r2SCAN on HSE06 geometries predicts that the In-Cu pair (In_Hf–Cu_i) in baddeleyite-type hafnia (charge +1, spin 1/2, about C1 symmetry) has a total spin population on the Cu atoms of 0.58 electrons, a total spin population on the Hf atoms of 0.00 electrons, a total spin population on the In atoms of 0.00 electrons and a total spin population on the O atoms of 0.43 electrons.

GGA-PBEsol predicts that polar orthorhombic (Pca21) HfO2 with La on 6.25% of the cation sites and V on 6.25% of the cation sites (stress-free, one quasi-random Hf28La2V2O64 cell, single domain, axis 1 the long one and 3 along the polarization as counted from fluorite) (remark: not checked against measurements; uncertain, as one strain is very soft) has a d31 of -4.7 pm/V, a d32 of -1.7 pm/V, a d15 of 4.9 pm/V and a d24 of 12.5 pm/V.

r2SCAN on PBEsol geometries gives randomly located aluminum vacancy defects (V_Al) in cubic ruthenium aluminide (Pm-3m, No. 221) (6.1 per 100 lattice sites, or 12% of the Al sites, begun with parallel moments) (remark: this functional tends to overestimate metals' moments; relaxed without spin) a density of states at the Fermi level of 0.79 states/(eV atom).

PBEsol on r2SCAN geometries gives Fe diffusion by exchange with a vacancy in orthorhombic iridium monosilicide (Pnma, No. 62) (on Ir's site, paired with a vacancy of Ir, axes b < a < c) (remark: the same calculation in r2SCAN missed its lab check; an upper bound) a diffusion activation energy at constant vacancy concentration of 2.85 eV.

r2SCAN-D4//rev-vdW-DF2 gives the sublimation 1/2 Sr2(iPr-guan)4(s) → SrC18H40N6(g) (molecular crystal, space group P-1, 2 formula units per primitive cell) (remark: the same calculation in rev-vdW-DF2 missed its lab check on differences between like compounds) a ΔE_sub (static, no vibrations) of 192.5 kJ/mol and a ΔH_subl at 298 K (est., static energy less 2RT) of 187.6 kJ/mol.

r2SCAN meta-GGA gives Cl on Se's site next to P on Se's site in 2H-WSe2 (P63/mmc) (2H polytype, at the measured lattice, charge 0, C3v symmetry, local vibrational mode: the highest of 2) a harmonic vibrational frequency of 387 cm-1 and a harmonic wavenumber with ³⁷Cl in place of ³⁵Cl at the defect's Cl of 386 cm-1.

HISS gives near-interface N_O in an a-HfO2/a-InGaZn4O7 stack (6.7 Å into the amorphous InGaZn4O7 from interface 1) (remark: one site in one model; the glass itself may hold the carrier; includes a wider rearrangement of the stack; an unsure charge correction; its depth differs with its charge; the same calculation in HSE06 missed its lab check) an ε(+5/-1) − E_VBM, a-InGaZn4O7 of 2.43 eV.

HSE06-D3(BJ)//r2SCAN+rVV10 predicts that the reaction GeCl4(g) → GeCl3* + Cl* (dissociative adsorption; GeCl3 goes to the Si rest atom and Cl to the Si adatom) at an adatom and the nearest rest atom (bare Si and bare Si) on clean Si(111)-(2×2) adatom reconstruction (1.54 nm² cell) (remark: its k-points omit Γ, so the gap may be too wide) has a calculated HOMO–LUMO gap of the thin slab before reaction (including surface states) of 1.11 eV, a pre-reaction HOMO level of the slab relative to E_vac of -5.27 eV, a vacuum-referenced LUMO level of the slab prior to the reaction of -4.15 eV, a calculated thin-slab band gap including surface states after the reaction and removal of any gaseous product of 1.03 eV, a top of the slab's occupied states referenced to vacuum after the step once any gaseous product has left of -5.70 eV and an E_LUMO − E_vac of the slab after reaction, with any gaseous byproduct removed of -4.67 eV.

DD-r2SCAN gives B in an interstitial position in alpha-quartz silicon dioxide (P3221, No. 154) (net spin 0 μB at charge +1 and 1 μB at charge 0, in a metastable form at charge +1) (remark: one charge is never the lowest (negative U); from an extrapolated curve; such barriers missed their lab check, and real ones can be far lower) a classical thermal barrier for electron capture from the 1D configuration-coordinate model, starting charge state +1 of 1.69 eV.

transition-state theory with Eckart tunneling on PW6B95-D3(BJ)//ωB97X-D3(BJ) predicts that the vapor-phase ligand metathesis of Co(CH2CHCH2)(CO)3 with Al(C2H5)3 giving Co(C2H5)(CO)3 and Al(CH2CHCH2)(C2H5)2 (remark: not checked against measurements; a lower saddle may exist) has a log10 of the high-pressure-limit rate constant (cm³ molecule⁻¹ s⁻¹) at 100 °C of -23.4, a log10 of the high-pressure-limit rate constant (cm³ molecule⁻¹ s⁻¹) at 200 °C of -21.9, a log10 of the high-pressure-limit rate constant (cm³ molecule⁻¹ s⁻¹) at 300 °C of -20.9 and a log10 of the high-pressure-limit rate constant (cm³ molecule⁻¹ s⁻¹) at 400 °C of -20.2.

r2SCAN meta-GGA gives Pca2₁ HfO2 with 12.5% Ti on the cation sites ((111) film at 0% biaxial strain, one quasi-random Hf28Ti4O64 cell, uniform polarization reversal with oxygen crossing the cation planes, through Pbcm) (remark: the same calculation in r2SCAN+rVV10 missed its lab check; real films switch at far lower fields) an intrinsic coercive field from the maximum slope of the switching path, forward of 16.0 MV/cm and an intrinsic coercive field for backward switching, from the steepest slope of the energy path of 16.4 MV/cm.

r2SCAN+rVV10 gives one Kr atom in Zr2Al2O7 glass (at one cell's bottleneck, centred 1.89 Å from the nearest atom of the undisturbed glass, closest contact Kr to O 2.47 Å) (remark: not checked against measurements; a learned potential made the glass; bonds of the glass change; a lower path may be missing) an activation energy for permeation, from the gas phase to the top of the easiest path through the glass of 6.13 eV, a diffusion activation energy E_D (maximum along the most favourable pathway through the glass, measured from the most stable site) of 4.47 eV and a ΔE_ZPE for the barrier to permeation of 0.02 eV.

HSE06 ΔSCF on r2SCAN+rVV10 geometries gives a C atom (bonded to 3 H and N; one of 8 alike) of intact adsorbed Hf(NMe2)4 on AlN(10-10), with one OH on each top Al and one H on each top N (coverage 1.08 per nm²) (remark: its lab check passed, but had no case like this; the surface is metastable, as it has a lower form; at best metastable, as a reacted form is lower) a BE(C 1s) relative to E_vac of the surface prior to adsorption (single-line experimental calibration) of 289.98 eV.

HSE06 (partly with r2SCAN force constants) + T-matrix and Boltzmann transport predicts that La at the B position in cubic boron nitride (charge +2, no free-carrier scattering, 1e20 defects/cm³) (remark: the same calculation in r2SCAN missed its lab check on dopants that give free carriers; the defect's scattering is probably a little low; from a small supercell, whose images affect the defect strongly) has a κ_lat at 300 K with the defect modeled as a pure force-constant perturbation of 423 W/m·K.

LAK on r2SCAN geometries predicts that an O atom (bonded to 3 Ga; 3.77 Å from the defect) at interstitial H (charge -1; as H on metal; nearest metals Ga at 1.6 Å, Ga at 2.3 Å, Ga at 3.0 Å, Ga at 3.1 Å and Ga at 3.2 Å) in Ga2O3 in the amorphous phase (remark: such values missed their lab check; a learned potential made the glass; usually not the lowest form at this charge) has a C_Q(¹⁷O) of 5.29 MHz.

RPBE on r2SCAN geometries predicts that an added V atom in a-Hf41Si11N48 (relaxed from the largest voids, mean over sites) (remark: the same calculation in r2SCAN missed its lab check; a learned potential made the glass; single hops understate the barrier to diffusion) has a lowest single-hop migration barrier of 1.26 eV and a dissolution energy at the saddle point of the lowest-barrier hop, relative to bulk V of 1.90 eV.

G0W0@ωB97X-D3(BJ)//ωB97X-D3(BJ) predicts that gaseous SbCl3(NMe3) (name: trichloro(trimethylamine)antimony) (remark: not checked against measurements) has a binding energy of the occupied level numbered 14 from the HOMO, degenerate sets counted once of 16.9 eV, a binding energy of the occupied level numbered 15 from the HOMO, degenerate sets counted once of 18.0 eV, a binding energy of the occupied level numbered 16 from the HOMO, degenerate sets counted once of 20.6 eV, a binding energy of the occupied level numbered 17 from the HOMO, degenerate sets counted once of 23.7 eV, a binding energy of the occupied level numbered 18 from the HOMO, degenerate sets counted once of 23.8 eV and a binding energy of the occupied level numbered 19 from the HOMO, degenerate sets counted once of 24.5 eV.

HSE06 hybrid DFT predicts that a Si vacancy with added 3 H near the interface of HfO2/SiO2 on Si(001) (3.0 Å into the Si from interface 1, the upper (001) face of Si against SiO2) (remark: one site in one model) has a total spin magnetic moment (q = -1) of 0.00 Bohr magnetons.

rev-vdW-DF2 gives an ordered monolayer of the carboxylic acid C5H10O2 (R-COOH → RCOO* + H*, R = butyl, H* on a surface anion) on bare tetragonal SrTiO3(001), TiO2-ended (3.3 molecules per nm², 1 per cell) (remark: this kind of calculation missed its lab check; such tilts were far too large) a tail tilt angle θ from the surface normal of 78 degrees.

HSE06//r2SCAN+rVV10 gives the reaction H(surface) + HCl(g) → Cl(surface) + H2(g) on 4H-SiC(0001), with one H on each top Si atom, after replacing 3.1 H per nm² by Cl (0.98 nm² cell) (remark: r2SCAN+rVV10 missed its lab check on metals; on the hexagonally stacked one of this polytype's two terraces) a mean reaction energy between zero coverage and this coverage of -0.72 eV and an incremental reaction energy, averaged from 1.0 per nm² up to this coverage of -0.72 eV.

RPBE on rescaled r2SCAN geometries gives the C-O pair (interstitial C and interstitial O) in Co (Fm-3m) (108-site supercell, 3.70 Å apart, sharing 1 host neighbour, C beside 6 Co, O beside 6 Co) (remark: not checked against measurements) an E_b (positive if bound) of -0.054 eV.

G0W0@ωB97X-D3(BJ)//ωB97X-D3(BJ) predicts that gaseous Ga(NEtMe)2 (name: bis(ethylmethylamido)gallium) (remark: not checked against measurements) has a binding energy of the occupied level numbered 19 from the HOMO, degenerate sets counted once of 16.3 eV, a binding energy of the occupied level numbered 20 from the HOMO, degenerate sets counted once of 19.1 eV, a binding energy of the occupied level numbered 21 from the HOMO, degenerate sets counted once of 19.4 eV, a binding energy of the occupied level numbered 22 from the HOMO, degenerate sets counted once of 21.4 eV, a binding energy of the occupied level numbered 23 from the HOMO, degenerate sets counted once of 23.7 eV and a binding energy of the occupied level numbered 24 from the HOMO, degenerate sets counted once of 23.9 eV.

HSE06 hybrid DFT predicts that N in an interstitial position in C-type lanthana (remark: a lower state may be missing; a further charge may be stable; this method missed its lab check) has a highest stable charge q of 3 e and a lowest stable defect charge state of -3 e.

r2SCAN meta-GGA gives a Zn atom (bonded to 4 O; 3.57 Å from the defect) at an O vacancy (charge 0; the missing O was bonded to 4 Zn; nearest metals Zn at 1.7 Å, Zn at 1.8 Å, Zn at 1.9 Å, Zn at 2.1 Å and Zn at 3.2 Å) in amorphous In-Zn-O with In:Zn = 1:5 (remark: such values missed their lab check; a learned potential made the glass; it may ionize in a larger cell) a ⁶⁷Zn quadrupolar coupling constant C_Q of -20.4 MHz and a η_Q of 0.46.

r2SCAN meta-GGA gives an O atom (bonded to 2 In and 1 Ga; to 1 In and 2 Ga without the defect; 1.91 Å from the defect) at an O vacancy (charge +2; the missing O was bonded to 2 In and 2 Ga; nearest metals In at 2.0 Å, Ga at 2.3 Å, Ga at 2.4 Å, In at 2.5 Å and In at 3.5 Å) in amorphous In-Ga-O with In:Ga = 1:2 (remark: such values missed their lab check; a learned potential made the glass) a C_Q(¹⁷O) of 5.31 MHz and a η_Q of 0.47.

r2SCAN meta-GGA gives Sn diffusion by exchange with a vacancy in hexagonal molybdenum monocarbide (P-6m2, No. 187) (on Mo's site, paired with a vacancy of Mo) (remark: not checked against measurements; activation energies built on it missed their lab check) an activation energy for migration within the (001) plane of 3.57 eV, an upper-bound activation energy for migration in three dimensions of 3.79 eV and an E_saddle,max (solute hops) − E_min (solute–vacancy pair) of 1.54 eV.

r2SCAN meta-GGA gives cubic cadmium telluride (F-43m, No. 216) (in biaxial tension in (111), equal strains in the plane, free along its normal) (remark: past the first instability in r2SCAN) a relative volume change at 16% biaxial strain of 21.6 %, a relative volume change at 18% biaxial strain of 24.7 %, a relative volume change at 20% biaxial strain of 28.0 %, a relative volume change at 22% biaxial strain of 31.3 %, a relative volume change at 24% biaxial strain of 34.8 % and a relative volume change at 26% biaxial strain of 38.2 %.

rev-vdW-DF2//r2SCAN+rVV10 predicts that the reaction InCH3(g) → InCH3* (adsorption of a growth species) on bare InN(000-1)-2×2 surface with In adatoms (1.30 nm² cell) (remark: not checked against measurements; a bond of the slab itself opens) has an E_ad (< 0 for a bound adsorbate) of -3.15 eV.

HSE06 hybrid DFT gives interstitial H near the interface of Al2O3 on cation-terminated In0.5Ga0.5As(001) (7.3 Å into the In0.5Ga0.5As from interface 1, the upper cation-terminated (001) face of In0.5Ga0.5As against Al2O3, bonded to 1 As at charge +1, bonded to 1 Ga at charge -1) (remark: one site in one model; this method missed its lab check) an A_iso(75As) of the atom with the highest spin population, q = 0 of 413.4 MHz.

r2SCAN meta-GGA predicts that N-vacancy defect near the interface between Si3N4 and GaN(1-100) (5.2 Å into the amorphous Si3N4 from interface 2, at a site bonded to 3 Si, Fermi level at the VBM of GaN, against N2 molecules) (remark: one site in one model; its rebonding leaves an atom further out short of a bond; not checked against measurements) has a formation energy of the +3 charge state of -4.26 eV and a formation energy of the +2 charge state of -2.06 eV.

ωB97X-D3(BJ) predicts that the reactant complex of the gas-phase protolysis MoCp2Cl2 + CH3OH → Mo(CH3O)Cp2Cl + HCl (singlet) has a S_rel (298 K, 1 bar, separated reactants as zero) of -154.0 J/(mol K) and a Σq_Hirshfeld (atoms of reactant 1) of 0.06 e.

GGA-PBEsol gives polar orthorhombic (Pca21) Hf0.5Zr0.5O2 with Sc on 3.12% of the cation sites and F on 1.56% of the anion sites (stress-free, one quasi-random Zr16Hf15ScO63F cell, single domain, axis 1 the long one and 3 along the polarization as counted from fluorite) (remark: not checked against measurements) a second-order elastic constant C44 of 85 GPa, a second-order elastic constant C55 of 87 GPa and a second-order elastic constant C66 of 125 GPa.